Computed values

Task: estimate the G0W0@ωB97X-D3(BJ)//ωB97X-D3(BJ) result for gaseous ScCl3(PH3) (name: trichloro(phosphine)scandium) (remark: not checked against measurements).
Answer: binding energy of occupied level 7 counted down from the HOMO, degenerate levels counted once 22.8 eV and binding energy of occupied level 8 counted down from the HOMO, degenerate levels counted once 23.9 eV

Q: What does G0W0@ωB97X-D3(BJ)//ωB97X-D3(BJ) give for gaseous Et2S (name: diethyl sulfide)?
A: The binding energy of occupied level 7 counted down from the HOMO, degenerate levels counted once is 13.9 eV, the binding energy of occupied level 8 counted down from the HOMO, degenerate levels counted once is 14.7 eV, the binding energy of occupied level 9 counted down from the HOMO, degenerate levels counted once is 15.8 eV, the binding energy of occupied level 10 counted down from the HOMO, degenerate levels counted once is 16.2 eV and the binding energy of occupied level 11 counted down from the HOMO, degenerate levels counted once is 18.7 eV.